Simulation summary

According to r2SCAN+D4, MgS (magnesium sulphide) (P63mc) (initialized in the P63mc phase) has a structural energy difference relative to the P3m1 form of -1.94 meV atom⁻¹. According to LDA+U, CuSbF6 (copper(I) hexafluoroantimonate) (R-3) (remark: doubtful: it includes the strain energy of another functional's geometry) has a structural energy difference relative to the P3m1 form of -111.6 meV atom⁻¹.